A Ga atom (neighbours O at 1.85, 1.91 and 1.93 Å; nearest metal Zn at 2.96 Å; 1.78 Å from the defect) with the most spin in its sphere at an O vacancy (charge +1; the missing O was bonded to 1 In and 2 Ga; nearest metals Ga at 1.8 Å, Ga at 2.3 Å, In at 3.3 Å, In at 3.3 Å and Ga at 3.5 Å) in a-In–Ga–Zn–O with cation ratio In:Ga:Zn = 1:2:1 was studied in r2SCAN (remark: a learned potential made the glass; this form is never the stable one in HSE06), where its s contribution to the local spin moment in the PAW sphere equals 0.182 electrons, its spin-up minus spin-down p occupancy of the atom's PAW sphere equals 0.134 electrons and its on-site d spin population (PAW sphere) equals -0.004 electrons. Within ωB97M-V//ωB97X-D3(BJ), gaseous HfF (name: hafnium monofluoride) (remark: spin-contaminated) is found to have a ΔE for cation relaxation from the neutral equilibrium structure of -0.10 eV. Within HSE06//r2SCAN+rVV10, initially bare InP(110), after adsorbing 6.1 HCl per nm² (1.47 nm² cell) (remark: a rebuilt layer, which a real surface needn't reach; r2SCAN+rVV10 missed its lab check on level shifts) is found to have a vacuum level offset between the modified and unmodified surfaces (modified minus unmodified), referenced to the bulk-like region of the slab of 0.93 eV. Sn replacing Ba in tetragonal BaTiO₃ [P4mm, No. 99] was studied in DD-RSH-CAM (remark: the perfect host is probably unstable at 0 K), where its no-phonon line energy for hole trapping by the defect in charge state 0 equals 2.32 eV, its lattice relaxation energy for hole capture by the 0 charge state equals 1.22 eV, its mean phonon energy ħω for hole capture at q = 0 equals 46 meV, its Huang–Rhys factor S (lower bound, hole capture, q = 0) equals 26.2, its classical activation barrier to radiationless hole capture at a centre of charge 0 equals 0.25 eV and its emission peak energy for radiative hole capture in charge state 0 equals 1.10 eV. Within PBE0-D3(BJ)//ωB97X-D3(BJ), the reaction CH₃CF=CH₂(g) + e⁻ → CH₂CFCH₂⁺(g) + H⁻(g) + e⁻ (parent molecule: 2-fluoropropene) (remark: not checked against measurements) is found to have a thermodynamic threshold (T = 0 K) of 11.64 eV. Within rev-vdW-DF2//r2SCAN+rVV10, the reaction Mo(NMe2)4 → MoC8H24N4* (in which the surface's N-Si bond parts; Mo(NMe2)4 = tetrakis(dimethylamido)molybdenum) on amorphous Si3N4 with 4.3 NH2 and 4.3 NH per nm² (1.16 nm² cell) (remark: not checked against measurements; a structure isn't fully relaxed; its edge-sharing tetrahedra may be unusually reactive; one patch of a glass that a learned potential made; other bonds change too; the slab has a lower form) is found to have a ΔE_r for forming the adsorbed products from the non-interacting reactants of -1.09 eV. B replacing Si next to Ge replacing Si in quartz (SiO₂) [P3₂21, No. 154] (charge 0, spin 1/2, about C1 symmetry, nucleus: Si with 4 O at 1.61 to 1.62 Å, 3.92 Å from the atom with the most spin) was studied in DD-PBE0 on HSE06 geometries (remark: the isotropic part lacks core polarization), where its ²⁹Si isotropic hyperfine coupling constant equals 0.42 MHz and its ²⁹Si anisotropic HFCC A_aniso (A∥ = A_iso + 2A_aniso) equals -0.25 MHz. Within r2SCAN, wurtzite-structure Al₀.₆₇Sc₀.₃₃N with 8.33% of its cation sites occupied by Lu (cell and ions relaxed to zero stress, single Al₂₈Sc₁₆Lu₄N₄₈ SQS cell) is found to have a basal-plane static dielectric constant at fixed strain of 9.85 and a clamped static relative permittivity along the c axis of 13.63. Zn* on Ir(111) was studied in RPBE//rev-vdW-DF2 (remark: the same calculation in rev-vdW-DF2 missed its lab check on binding energies), where its adsorption free energy in the harmonic approximation at 200 °C and 10 Pa equals -0.29 eV, its adsorption free energy in the harmonic approximation at 300 °C and 10 Pa equals -0.09 eV and its adsorption free energy in the harmonic approximation at 400 °C and 10 Pa equals 0.11 eV. the gas-phase reaction Pb(NEt2)4 → PbH(NEt2)3 + EtN=CHMe was studied in ωB97M-V//PBE0-D3(BJ) (remark: not checked against measurements), where its enthalpy of reaction at 298 K equals 53.2 kJ/mol, its Gibbs free energy of reaction at 298 K and 1 bar equals -9 kJ/mol, its Gibbs free energy of reaction at 500 K and 1 bar equals -53 kJ/mol and its Gibbs free energy of reaction at 700 K and 1 bar equals -97 kJ/mol. The reaction Mo(CO)6 → Mo(CO)5* + CO at a full inhibitor layer of ethanol (bound by EtOH + OH* → C2H5O* + H2O; 5.4 per nm²), less one molecule per cell, on non-crystalline Al₂O₃ with 7.2 surface OH groups per square nanometer (10 Pa gas pressure, 1.11 nm² cell) was studied in transition-state theory on optB88-vdW//r2SCAN+rVV10 (remark: not checked against measurements; an unconfirmed saddle; one patch of a glass that a learned potential made; the separated products may be too high; the slab has a lower form; with estimated vibrations), where its log10 of the site-normalized net reaction rate in s⁻¹ at 150 °C, with competing channels neglected equals -27.8, its log10 of the site-normalized net reaction rate in s⁻¹ at 250 °C, with competing channels neglected equals -22.5 and its log10 of the site-normalized net reaction rate in s⁻¹ at 350 °C, with competing channels neglected equals -18.9. Within PBE0-D3(BJ)//ωB97X-D3(BJ), the gas-phase dissociative electron attachment e⁻ + SiCl2(NMe2)2 → SiCl(NMe2)2 + Cl⁻ (remark: not checked against measurements) is found to have a thermodynamic threshold (T = 0 K) of 1.29 eV. Within HSE06 + Boltzmann transport with a constant mean free path, LaNiP [P6₃/mmc, No. 194] (r2SCAN lattice parameters and atomic positions) (remark: the same calculation in r2SCAN missed its lab check; so anisotropic that a polycrystal's value can lie far from the mean) is found to have a weak-field ordinary Hall coefficient at 295 K with the magnetic field along the a axis of -6.91 ×10⁻¹⁰ m³/C, a low-field ordinary Hall coeff. (295 K, B ∥ c, n-type negative) of 1.58 ×10⁻¹⁰ m³/C and a directionally averaged low-field Hall coefficient R_0 at T = 295 K of -4.08 ×10⁻¹⁰ m³/C. Al/Zr-terminated D023 Al3Zr(110) with a flat, clean surface (primitive surface unit cell) was studied in LAK + Boltzmann transport (remark: the same calculation in r2SCAN missed its lab check on pure metals), where its drift-momentum loss fraction 1 − p on electron scattering (specular = 0) equals 0.364, its ⟨Δρ·d⟩ per surface, average over current directions, thick film equals 17.98 μΩ cm nm, its resistivity size-effect coefficient per surface, Δρ × t, thick-film limit, transport along [1-10] equals 14.48 μΩ cm nm, its resistivity size-effect coefficient per surface, Δρ × t, thick-film limit, transport along [001] equals 21.71 μΩ cm nm, its unrelaxed 1 − p, with p the Fuchs specularity parameter (0 for specular reflection) equals 0.305 and its surface-scattering contribution to the resistivity–thickness product per surface, thick-film limit, for fully diffuse scattering (p = 0) equals 49.38 μΩ cm nm. Within HSE06, Ru2Si [Pnma] (r2SCAN structure, axes b < a < c) is found to have an areal ballistic conductance for transport normal to the (001) plane of 0.522 ×10¹⁵ S/m², an areal ballistic conductance for transport normal to the (100) plane of 0.439 ×10¹⁵ S/m², an areal ballistic conductance for transport normal to the (010) plane of 0.761 ×10¹⁵ S/m², an areal ballistic conductance for transport normal to the (110) plane of 0.652 ×10¹⁵ S/m², an areal ballistic conductance for transport normal to the (101) plane of 0.500 ×10¹⁵ S/m² and an areal ballistic conductance for transport normal to the (011) plane of 0.710 ×10¹⁵ S/m². Within ωB97X-D3(BJ), the reactant complex of the gas-phase silylation NiCl2 + SiH4 → Ni(SiH3)Cl + HCl (triplet) is found to have a molar entropy at 298 K and 1 bar referenced to the isolated reactants of -95.7 J/(mol K), a length of the extra nickel-hydrogen bond connecting the two reaction partners of 1.78 Å, a Ni-H MBO (additional reactant–reactant bond) of 0.28, a sum of Hirshfeld atomic charges Σq over the fragment from reactant 1 of -0.17 e and a N_α − N_β on the first reactant fragment of 1.92.